Calculated properties

We ran revTPSS on Ga5Bi2AsSb2 (space group I-4m2, no. 119) and found that its volume is 28.7 Å³/atom.
We ran GAM on MnRhAsO (space group Pmmn, no. 59) (moments aligned in the same direction) and found that its net moment is 1.18 μB/atom.
We ran r2SCAN on Ga2AlB2N5 (space group Imm2, no. 44) and found that its calculated smallest direct gap is 3.428 eV.
We ran PBEsol on Li2NbF6 (space group P312, no. 149) and found that its calculated band gap is 0.00 eV.